Calculated properties

formula & space group & case & functional & remark & result & measured \\
\hline
FeIr$_3$ & Pm$\bar{3}$m & +0.8% [001] uniaxial strain & DFT-r2SCAN & - & density of states within about 0.4 eV of the Fermi level 0.938 states/eV per atom; largest spin moment on one atom 3.194 μB; energy relative to the unstrained cell 0.745 meV/atom; uniaxial stress, positive in tension 2.213 GPa & - \\
NbCoGe & Pnma & - & OFR2 & - & density of states within about 0.4 eV of the Fermi level 0.599 states/eV per atom & - \\
Mn$_3$Pt$_2$PdNi$_6$ & Pmm2 & - & DFT-HSE06 & - & density of states within about 0.4 eV of the Fermi level 0.304 states/eV per atom; spin polarisation near the Fermi level -30.71 %; largest spin moment on one atom 4.115 μB & - \\
Hf8NiGe3 & P422 & - & DFT-r2SCAN & - & density of states within about 0.4 eV of the Fermi level 0.745 states/eV per atom & - \\
B19 TiPd & Pmma & - & SCAN & - & density of states within about 0.4 eV of the Fermi level 0.987 states/eV per atom & - \\
BaGe6 & Cmcm & - & HSEsol & - & density of states within about 0.4 eV of the Fermi level 0.223 states/eV per atom & - \\
SnCd$_5$Se$_3$TeS$_2$ & Cm & under +3% shear between [010] and [100] & DFT-PBEsol & - & density of states within about 0.4 eV of the Fermi level 0.109 states/eV per atom; energy relative to the unstrained cell 2.271 meV/atom; shear stress 1.073 GPa & - \\
VCuCd$_2$ & P4/mmm & - & DFT-PBEsol & - & density of states within about 0.4 eV of the Fermi level 0.718 states/eV per atom; largest spin moment on one atom 2.317 μB & - \\
AuAgPd$_6$In$_4$ & P3m1 & - & DFT-r2SCAN & - & density of states within about 0.4 eV of the Fermi level 0.342 states/eV per atom & - \\
Pt$_7$Co & I4/mmm & using the Rh$_7$Co cell parameters & DFT (LDA) & - & density of states within about 0.4 eV of the Fermi level 1.332 states/eV per atom; largest spin moment on one atom 1.704 μB & - \\
PtAu & Cmmm & - & DFT-r2SCAN & - & density of states within about 0.4 eV of the Fermi level 0.585 states/eV per atom & - \\
Hf$_4$S$_2$Se$_5$Te & P3m1 & - & rev-vdW-DF2 & - & density of states within about 0.4 eV of the Fermi level 0.187 states/eV per atom & - \\
NbRu5CoAl5 & I-4m2 & at 6 GPa & TASK & - & density of states within about 0.4 eV of the Fermi level 0.481 states/eV per atom & - \\
AlGa$_3$Sn$_4$S$_4$ & Pm & - & OFR2 & doubtful: the cell's symmetry or starting geometry may have kept it from a lower structure & density of states within about 0.4 eV of the Fermi level 0.346 states/eV per atom & - \\
GeSn$_{10}$C$_3$ & R3m & - & r²SCAN+rVV10 & - & density of states within about 0.4 eV of the Fermi level 0.340 states/eV per atom & - \\
HfTa$_3$SiC$_2$ & Cmcm & using the HfZr$_3$SiC$_2$ cell parameters & DFT-PBEsol & - & density of states within about 0.4 eV of the Fermi level 0.459 states/eV per atom & - \\
Co$_9$AgCu$_2$ & P$\bar{1}$ & - & DFT-HSE06 & - & density of states within about 0.4 eV of the Fermi level 0.300 states/eV per atom; spin polarisation near the Fermi level -28.50 %; largest spin moment on one atom 2.221 μB & - \\
Rh3Ni3Ru2Al8 & P4/mmm & P4/mmm order with 67% unlike pairs & r²SCAN+rVV10 & - & density of states within about 0.4 eV of the Fermi level 0.357 states/eV per atom; energy relative to the P4/mmm order with 50% unlike pairs 12.54 meV/atom & - \\
UPd2Si2 & I4/mmm & - & r²SCAN-L & - & density of states within about 0.4 eV of the Fermi level 0.964 states/eV per atom; largest spin moment on one atom 2.348 μB & ordered moment 1.9 μB (ThCr2Si2 type, for U, 8 K, elastic neutron scattering) \\
Al$_2$TaC$_2$ & C2/m & Immm-type ordering & TASK & - & density of states within about 0.4 eV of the Fermi level 0.310 states/eV per atom & - \\
MgScTi$_4$Ni$_6$ & I4/mmm & -2.4% [110] uniaxial strain & WC & - & density of states within about 0.4 eV of the Fermi level 1.035 states/eV per atom & - \\
Cu$_4$S & P$\bar{4}$2$_1$c & - & mBEEF & - & density of states within about 0.4 eV of the Fermi level 0.203 states/eV per atom & - \\
ordered Ir$_2$Si$_{0.5}$Ge$_{0.5}$ & Pmn2$_1$ & under +1.8% shear between [100] and [001] & DFT-HSE06 & - & density of states within about 0.4 eV of the Fermi level 0.345 states/eV per atom; energy relative to the unstrained cell 1.666 meV/atom; shear stress 2.200 GPa & - \\
TiAl$_2$ & I4$_1$/amd & at 10 GPa & DFT-r2SCAN & - & density of states within about 0.4 eV of the Fermi level 0.385 states/eV per atom & - \\